{"formula": "single lead adatom on suspended monolayer MoSe2 (1H polytype) without defects", "xc": "HSE06+rVV10 on r²SCAN+rVV10 geometries", "remark": "not checked against measurements; assumes that the spin changes freely", "through-sheet diffusion barrier from where the atom lands [eV]": 4.88}
{"formula": "one In atom on free-standing monolayer 1H-MoS2 with one S vacancy in the top face, under 6% biaxial tensile strain", "xc": "RPBE on r²SCAN+rVV10 geometries", "remark": "not checked against measurements; assumes that the spin changes freely", "E_a for penetration of the sheet from above, from the landing site [eV]": 3.56, "bottom-to-top penetration barrier (E_b) from the as-landed adsorbed state [eV]": 3.42}
{"formula": "Sr adatom on a free-standing GaS monolayer containing a single top-layer S vacancy", "xc": "rev-vdW-DF2 on r²SCAN+rVV10 geometries", "remark": "not checked against measurements", "E_a for penetration of the sheet from above, from the landing site [eV]": 1.81, "bottom-to-top penetration barrier (E_b) from the as-landed adsorbed state [eV]": 1.78}
{"formula": "one Ti atom on free-standing monolayer 1H-MoS2 with one S vacancy in the upper face, at 4% biaxial tension", "xc": "HSE06+rVV10 on r²SCAN+rVV10 geometries", "remark": "not checked against measurements", "E_a for penetration of the sheet from above, from the landing site [eV]": 2.47, "bottom-to-top penetration barrier (E_b) from the as-landed adsorbed state [eV]": 1.28}